According to r2SCAN+rVV10, SnNiSe$_{4}$ [C2/m] has a CIE 1976 lightness of 72, an a* coordinate in CIELAB color space of 8, a CIE 1976 b* coordinate of 12 and a CIELAB chroma C* of 15.